AgRuZrSc (space group P4mm) | DFT-r2SCAN | electric field gradient (EFG) V_zz at silver nuclei -0.85 ×10²¹ V/m² | quadrupole asymmetry parameter for silver 0.00
Ru₃Hf₃Ge₂Si (space group P6̄2m) | DFT-r2SCAN | electric field gradient (EFG) V_zz at silicon nuclei -1.88 ×10²¹ V/m² | quadrupole asymmetry parameter for silicon 0.00
Ga₂CuZr₂ (space group C2/m) | DFT-r2SCAN | electric field gradient (EFG) V_zz at copper nuclei 1.96 ×10²¹ V/m² | quadrupole asymmetry parameter for copper 0.04 | size of the Cu NMR quadrupolar coupling C_Q 10.4 MHz | highest Cu NQR frequency 5.20 MHz
ZrTe₂I₂ (space group C2/m) | r²SCAN+rVV10 | electric field gradient (EFG) V_zz at zirconium nuclei -1.96 ×10²¹ V/m² | quadrupole asymmetry parameter for zirconium 0.61 | size of the Zr NMR quadrupolar coupling C_Q 8.34 MHz | highest Zr NQR frequency 2.35 MHz | electric field gradient (EFG) V_zz at iodine nuclei 25.3 ×10²¹ V/m² | quadrupole asymmetry parameter for iodine 0.99
NbLi₆CsO₆ (space group R3̄m) | DFT-r2SCAN | electric field gradient (EFG) V_zz at oxygen nuclei 0.50 ×10²¹ V/m² | quadrupole asymmetry parameter for oxygen 0.80 | size of the O NMR quadrupolar coupling C_Q 0.312 MHz | highest O NQR frequency 0.085 MHz
TiY₂Ge₂ (space group P4/mbm) | DFT-r2SCAN | electric field gradient (EFG) V_zz at germanium nuclei 9.55 ×10²¹ V/m² | quadrupole asymmetry parameter for germanium 0.05 | size of the Ge NMR quadrupolar coupling C_Q 45.3 MHz | highest Ge NQR frequency 7.54 MHz
Ni₆Fe₂Ge (space group C2/m) | DFT-r2SCAN | electric field gradient (EFG) V_zz at iron nuclei -0.81 ×10²¹ V/m² | quadrupole asymmetry parameter for iron 0.35 | electric field gradient (EFG) V_zz at germanium nuclei 1.80 ×10²¹ V/m² | quadrupole asymmetry parameter for germanium 0.05 | size of the Ge NMR quadrupolar coupling C_Q 8.53 MHz | highest Ge NQR frequency 1.42 MHz
Ca2MoN3 (space group C2/c) | DFT-r2SCAN | electric field gradient (EFG) V_zz at molybdenum nuclei -11.1 ×10²¹ V/m² | quadrupole asymmetry parameter for molybdenum 0.17 | size of the Mo NMR quadrupolar coupling C_Q 5.91 MHz | highest Mo NQR frequency 1.76 MHz
Li₄Cu₃MnP₄O₁₆ (space group Pm) | r²SCAN+U | electric field gradient (EFG) V_zz at manganese nuclei 3.98 ×10²¹ V/m² | quadrupole asymmetry parameter for manganese 0.34 | size of the Mn NMR quadrupolar coupling C_Q 31.7 MHz | highest Mn NQR frequency 9.32 MHz
Cs3KTl2Br6 (space group C2/m) | r²SCAN+rVV10 | electric field gradient (EFG) V_zz at potassium nuclei 0.61 ×10²¹ V/m² | quadrupole asymmetry parameter for potassium 0.16 | size of the K NMR quadrupolar coupling C_Q 0.891 MHz | highest K NQR frequency 0.447 MHz | electric field gradient (EFG) V_zz at thallium nuclei 2.70 ×10²¹ V/m² | quadrupole asymmetry parameter for thallium 0.12
Rh₄MnY₂Ge₃ (space group P4̄m2) | DFT-r2SCAN | electric field gradient (EFG) V_zz at yttrium nuclei 2.09 ×10²¹ V/m² | quadrupole asymmetry parameter for yttrium 0.38 | electric field gradient (EFG) V_zz at manganese nuclei 1.26 ×10²¹ V/m² | quadrupole asymmetry parameter for manganese 0.00 | size of the Mn NMR quadrupolar coupling C_Q 10.1 MHz | highest Mn NQR frequency 3.02 MHz
Tutton salt Cs₂Mn(SeO₄)₂·6H₂O | r²SCAN+U | electric field gradient (EFG) V_zz at cesium nuclei 3.32 ×10²¹ V/m² | quadrupole asymmetry parameter for cesium 0.46 | size of the Cs NMR quadrupolar coupling C_Q 0.276 MHz | highest Cs NQR frequency 0.058 MHz | electric field gradient (EFG) V_zz at manganese nuclei -2.39 ×10²¹ V/m² | quadrupole asymmetry parameter for manganese 0.54